Calculated properties

With DFT-LDA, we obtain for VNbO5 in P4/nmm, tetragonal (remark: doubtful: it relaxed to a cell whose proportions differ from the given one's by over 8%) a hole mass (harmonic mean over directions) of 2.030 m_e.